Task: estimate the HSE06 result for a technetium atom occupying a titanium lattice site in rutile titanium dioxide (charge -1, spin 1, about D2h symmetry, nucleus: Ti with 6 O at 1.92 to 1.98 Å, 3.6 Å from the atom with the most spin, mean of 4 alike) (remark: hardly checked against measurements for such a metal; much of the isotropic part may be the PAW potential's error; the orbital term is left out, and may be large).
Answer: principal ⁴⁷Ti hyperfine value (smallest in size) 0.16 MHz, principal ⁴⁷Ti hyperfine value (middle in size) 0.34 MHz, principal ⁴⁷Ti hyperfine value (largest in size) 0.51 MHz and core-polarization part of the isotropic ⁴⁷Ti hyperfine coupling 0.05 MHz